At the DFT-HSE06 level, a defect pair of a F atom occupying an O lattice site and a Mg atom occupying a Si lattice site in quartz (silicon dioxide) in P3221 (lowest-energy structure taken separately for each charge) (remark: not checked against measurements) shows a min eig(Pij), elastic dipole tensor, q = -1, EF − E_VBM = 0 (positive for expansion) of 1.1 eV, an intermediate principal component of the defect elastic dipole in charge state -1, Fermi energy at the valence-band maximum, positive for a defect that expands the host of 2.3 eV and a maximum eigenvalue of the elastic dipole tensor Pij for q = -1 and EF = E_VBM (positive = expansive) of 7.9 eV. According to HSEsol, a defect pair of a B atom occupying a Si lattice site and a P atom occupying a Si lattice site in HfSiO4 (hafnium orthosilicate) in I41/amd (lowest-energy structure taken separately for each charge) (remark: the supercell may bias an open shell's anisotropy; not checked against measurements) has a min eig(Pij), elastic dipole tensor, q = +1, EF − E_VBM = 0 (positive for expansion) of -20.9 eV, an intermediate principal component of the defect elastic dipole in charge state +1, Fermi energy at the valence-band maximum, positive for a defect that expands the host of -11.7 eV and a maximum eigenvalue of the elastic dipole tensor Pij for q = +1 and EF = E_VBM (positive = expansive) of -6.0 eV.